Calculated properties

We ran DFT-r2SCAN on cubic Ra₂PtCmO₆ (Fm3̄m, cubic) and found that its Pt–O nearest-neighbor distance is 2.01 angstrom, its shortest Cm–O bond length is 2.26 angstrom and its Ra–O nearest-neighbor distance is 3.02 angstrom.